Q: What does DFT (r2SCAN) give for Ca3Ni4Sn4 (Immm, orthorhombic)?
A: The magnetic moment is 0.0 μB per atom.

Q: What does r²SCAN+rVV10 give for SrLa2Se4 (I-42d, tetragonal)?
A: The density is 5.96 g/cm³, the energy above competing phases is -16 meV/atom and the cohesive energy is 5.40 eV/atom.

Task: estimate the r²SCAN+rVV10, harmonic result for Tb3Sb2Te (C2/c, monoclinic).
Answer: lowest phonon among the waves that double the cell (negative if imaginary) by r2SCAN 40 cm⁻¹, highest phonon at Γ without the LO shift by r2SCAN 159 cm⁻¹, lowest optical phonon at Γ (negative if imaginary) by r2SCAN 58 cm⁻¹, mean phonon frequency by r2SCAN 109 cm⁻¹, zero-point energy by r2SCAN 20.3 meV per atom and ratio of the lowest phonon gap's upper edge to its lower (1 if there is no gap) by r2SCAN 1

Task: estimate the r²SCAN+rVV10 result for Hf6PtC4 (C2/m, monoclinic).
Answer: volume 15 Å³ per atom

Q: What does DFT (r2SCAN) give for Y6FeBi2 (P-62m)?
A: The density is 6.52 g/cm³, the energy above competing phases is 8 meV/atom, the cohesive energy is 4.28 eV/atom and the states at Fermi level is 0.62 per eV per atom.

Task: estimate the strained cells' levels (r²SCAN, without spin-orbit coupling) result for ordered MoTe1.5Se0.5 (P3m1, trigonal).
Answer: electrons' deformation potential 1.7 eV

Q: What does DFT (r2SCAN) give for TiRuO4 (Cmmm, orthorhombic)?
A: The shear modulus is 110 GPa and the Young's modulus is 288 GPa.

Q: What does DFT (r2SCAN) give for Sr3MoN4 (C2/c, monoclinic)?
A: The bulk modulus is 74 GPa.

Task: estimate the r²SCAN+rVV10 result for Pd4AuIn3 (P4/mmm, tetragonal).
Answer: volume 17 Å³ per atom

Task: estimate the DFT (r2SCAN) result for ZnBeGe2N4 (Pc, monoclinic) (temperature: 300).
Answer: lattice thermal conductivity in its best direction at 300 K by the Boltzmann equation in r2SCAN 45.23 W/(m K), mean lattice thermal conductivity with one isotope of each element at 300 K by the Boltzmann equation in r2SCAN 47.88 W/(m K), share of the heat-carrying phonons' scattering that is by four-phonon collisions at 300 K by the Boltzmann equation in r2SCAN 2.2 %, free path beyond which half of the heat is carried at 300 K by the Boltzmann equation in r2SCAN 231.1 nm, lattice thermal conductivity along a at 300 K by the Boltzmann equation in r2SCAN 40.41 W/(m K) and lattice thermal conductivity along b at 300 K by the Boltzmann equation in r2SCAN 43.50 W/(m K)

Task: estimate the r²SCAN+U result for usovite-type Ba2CaCuV2F14.
Answer: bulk modulus 57 GPa

Q: What does Boltzmann equation in r²SCAN+U give for LuTiO3 perovskite?
A: The share of the lattice thermal conductivity that is tunnelling between modes at 300 K by the Boltzmann equation in r2SCAN+U is 11.00 % and the mean width of the phonons, as a share of their frequency, at 300 K by the Boltzmann equation in r2SCAN+U is 2.50 %.

Task: estimate the r²SCAN with the gap of HSE06, with independent particles result for Pb2TeO5 (C2/c, monoclinic).
Answer: film's extinction coefficient k at 532 nm 0.00 and film's refractive index n at 532 nm 2.37

Q: What does r²SCAN+rVV10 give for the Ag2CrCl6 (10-1) surface (P-1, triclinic)?
A: The work function is 6.7 eV.

Q: What does DFT (r2SCAN) give for the (110) surface of chalcopyrite AgAlS2 (I-42d)?
A: The ionization energy is 6.3 eV.

Task: estimate the r²SCAN+rVV10 result for Nb3Te2 (I4/mmm, tetragonal).
Answer: magnetic moment 0.0 μB per atom

Q: What does Boltzmann equation in r²SCAN+rVV10 give for AgZnGaTe3 (Cm, monoclinic)?
A: The share of the lattice thermal conductivity that is tunnelling between modes at 300 K by the Boltzmann equation in r2SCAN is 2.16 %, the ratio of the best direction's lattice thermal conductivity to the worst's at 300 K by the Boltzmann equation in r2SCAN is 1.38, the lattice thermal conductivity in its worst direction at 300 K by the Boltzmann equation in r2SCAN is 2.51 W/(m K), the mean width of the phonons, as a share of their frequency, at 300 K by the Boltzmann equation in r2SCAN is 2.18 %, the mean lattice thermal conductivity at 300 K by the Boltzmann equation in r2SCAN is 2.91 W/(m K) and the mean lattice thermal conductivity in r2SCAN with dispersion forces at 300 K in grains of 20 nm is 1.044 W/(m K).

Task: estimate the DFT (r2SCAN) result for Th3Pd2Al7 (R-3m, rhombohedral).
Answer: volume 20 Å³ per atom

Q: What does DFT (r2SCAN) give for the InAl2N3 (010) surface (Cmc21, orthorhombic)?
A: The ionization energy is 5.5 eV.

Task: estimate the hybrid DFT (HSE06) result for Cu3InTe4 (P3m1, trigonal).
Answer: theoretical band gap 0.0 eV

Q: What does DFT (r2SCAN) give for ZnZrNb2O8 (P2, monoclinic)?
A: The density is 5.59 g/cm³, the energy above competing phases is 17 meV/atom and the cohesive energy is 6.47 eV/atom.

Q: What does HISS give for HgO (P63mc)?
A: The theoretical band gap by HISS is 0.00 eV.
When HgO (Pnma) is measured, the band gap is 2.21 eV (300 K).

Q: What does derived from AMSET without the carriers' screening of phonons (r²SCAN's bands fitted to HSE06's, with spin-orbit coupling), and from the phonons' Boltzmann equation (r²SCAN+U) give for Cs4ZnP2 (R-3m, rhombohedral)?
A: The peak figure of merit with holes at 600 K for the lattice scaled from 300 K is 0.2671.

Q: What does DFT (r2SCAN) give for Ca3ZnO4 (P4/mmm, tetragonal)?
A: The density is 4.04 g/cm³, the energy above competing phases is 84 meV/atom and the cohesive energy is 5.13 eV/atom.